Compound	Space group	Method	CIELAB lightness	a*	CIELAB yellow-blue coordinate b*	Colour coordinate C* (CIELAB)
La6GeSb2S3	C2/m, monoclinic	r²SCAN+rVV10	62	-1	-3	3
Mg4SnSb	P4/mmm, tetragonal	r2SCAN	69	-4	-12	12